{"formula": "Ge2As2Te5", "sg": "P-3m1", "case": "Br substituting for Te (next to 6 Ge), 1 in 20", "xc": "MACE-MPA-0 (machine-learned potential)", "remark": "doubtful: it includes the strain energy of another functional's geometry", "substitutional energy [eV]": -0.4}
{"formula": "Mo2S3Te", "sg": "P3m1", "case": "Bi substituting for Te, 1 in 4", "xc": "r2SCAN+D3(BJ)", "substitutional energy [eV]": 1.3}